According to r2SCAN+U+rVV10, the (0001) surface of molysite (iron(III) chloride) (terminated by 3 Cl over 2 Fe) has a cleavage energy E_cl of 13.6 meV/Å² and a mean of the two principal surface stresses (tension positive) of 0.0 N/m. According to r2SCAN, triclinic InGeTaS5(101) surface (P-1) (terminated by 3 S over InS2) has a cleavage energy E_cl of 4.1 meV/Å² and a mean of the two principal surface stresses (tension positive) of 0.0 N/m. At the r2SCAN+rVV10 level, the (10-1) surface of InSb2S4Cl (C2/m) (ending in SCl over Sb) shows a cleavage energy E_cl of 28.7 meV/Å² and a mean of the two principal surface stresses (tension positive) of -0.1 N/m. At the r2SCAN+rVV10 level, monoclinic GeSi2As3(20-1) surface (C2/m) (terminated by As over 2 As) shows a cleavage energy E_cl of 18.7 meV/Å² and a mean of the two principal surface stresses (tension positive) of 0.3 N/m. At the r2SCAN+rVV10 level, monoclinic PtSnSe4(100) surface (C2/m) (terminated by Se over Se and PtSn) shows a cleavage energy E_cl of 23.5 meV/Å² and a mean of the two principal surface stresses (tension positive) of 0.2 N/m. At the r2SCAN+rVV10 level, the (0001) surface of rhombohedral tantalum(IV) sulfide (TaS2) (R-3m) (terminated by S over Ta, S and S) shows a cleavage energy E_cl of 23.0 meV/Å² and a mean of the two principal surface stresses (tension positive) of -0.1 N/m. According to r2SCAN+rVV10, the (001) surface of orthorhombic molybdenum ditelluride (MoTe2) (Cmce) (terminated by Te over Mo, pattern: 1 of 2 that end so) has a cleavage energy E_cl of 21.6 meV/Å² and a mean of the two principal surface stresses (tension positive) of 0.1 N/m. According to r2SCAN+rVV10, the (001) surface of beta-GeSe2 (P21/c) (ending in 3 Se over 2 Se) has a cleavage energy E_cl of 13.6 meV/Å² and a mean of the two principal surface stresses (tension positive) of 0.0 N/m. According to r2SCAN+rVV10, monoclinic Ti2TeSe6(20-1) surface (C2/m) (terminated by 3 Se over Ti2Te) has a cleavage energy E_cl of 19.3 meV/Å² and a mean of the two principal surface stresses (tension positive) of 0.0 N/m. According to r2SCAN+rVV10, trigonal BiSb2Te3(0001) surface (P-3m1) (terminated by Te over Bi) has a cleavage energy E_cl of 19.8 meV/Å² and a mean of the two principal surface stresses (tension positive) of 0.2 N/m. According to r2SCAN+rVV10, monoclinic Nb7S12(001) surface (C2/m) (terminated by 3 S over 3 Nb) has a cleavage energy E_cl of 26.4 meV/Å² and a mean of the two principal surface stresses (tension positive) of -0.1 N/m. At the r2SCAN+U+rVV10 level, brucite-type nickel dihydroxide(0001) surface (terminated by H over O) shows a cleavage energy E_cl of 43.9 meV/Å², an E_CBM − E_SS (lowest unoccupied surface state) of 0.96 eV and a mean of the two principal surface stresses (tension positive) of 0.3 N/m. At the r2SCAN+rVV10 level, the (0001) surface of ZrMo2O8 (P-31c) (ending in 3 O over 3 Mo) shows a cleavage energy E_cl of 32.8 meV/Å² and a mean of the two principal surface stresses (tension positive) of -0.1 N/m. According to r2SCAN+rVV10, orthorhombic ScSe5(010) surface (Cmcm) (terminated by 2 Se over ScSe) has a cleavage energy E_cl of 18.5 meV/Å² and a mean of the two principal surface stresses (tension positive) of 0.0 N/m. At the r2SCAN+rVV10 level, monoclinic Mn2TaS6(10-1) surface (C2/m) (terminated by 2 S over 4 S) shows a cleavage energy E_cl of 20.4 meV/Å² and a mean of the two principal surface stresses (tension positive) of 0.1 N/m. According to r2SCAN+rVV10, the (0001) surface of rhombohedral hafnium disulphide (HfS2) (R-3m) (terminated by S over Hf, S and S) has a cleavage energy E_cl of 17.7 meV/Å² and a mean of the two principal surface stresses (tension positive) of 0.0 N/m. At the r2SCAN+rVV10 level, the (001) surface of PbF4 (I4/mmm) (ending in F over PbF2) shows a cleavage energy E_cl of 29.7 meV/Å² and a mean of the two principal surface stresses (tension positive) of -0.4 N/m. According to r2SCAN+U+rVV10, CdCl2-type nickel dioxide(0001) surface (terminated by O over Ni) has a cleavage energy E_cl of 25.0 meV/Å² and a mean of the two principal surface stresses (tension positive) of 0.2 N/m. At the r2SCAN+rVV10 level, the (001) surface of triclinic Al2Si4O10(O2) (P-1) (terminated by 2 O over O) shows a cleavage energy E_cl of 16.2 meV/Å² and a mean of the two principal surface stresses (tension positive) of -0.2 N/m. At the r2SCAN+rVV10 level, triclinic C10H18Cu2N4O10(010) surface (P-1) (terminated by a half-occupied layer of H over O, 2 H, a half-occupied layer of H and NO) shows a cleavage energy E_cl of 34.5 meV/Å² and a mean of the two principal surface stresses (tension positive) of 0.0 N/m. At the r2SCAN+rVV10 level, triclinic Nd(NH2SO3)3·2H2O(010) surface (P-1) (terminated by 3 H over NH2O, O, N, O, H, HSO, O, S, O and NHSO) (remark: 4f levels left out) shows a cleavage energy E_cl of 32.0 meV/Å², an energy of occupied surface states above the valence band maximum of 0.19 eV, an E_CBM − E_SS (lowest unoccupied surface state) of 0.16 eV and a mean of the two principal surface stresses (tension positive) of 0.1 N/m. At the r2SCAN+rVV10 level, the (0001) surface of InGeTe (R-3m) (ending in Te over In) shows a cleavage energy E_cl of 16.0 meV/Å² and a mean of the two principal surface stresses (tension positive) of 0.0 N/m. According to r2SCAN+rVV10, monoclinic C7H14AgF3O3S4Si(001) surface (P21) (terminated by H over a half-occupied layer of H, H, C and 2 H) has a cleavage energy E_cl of 9.1 meV/Å² and a mean of the two principal surface stresses (tension positive) of 0.1 N/m. At the r2SCAN+rVV10 level, the (001) surface of tetragonal V3O6(AsO4) (P-4m2) (terminated by 5 O over V) shows a cleavage energy E_cl of 25.0 meV/Å² and a mean of the two principal surface stresses (tension positive) of 0.5 N/m.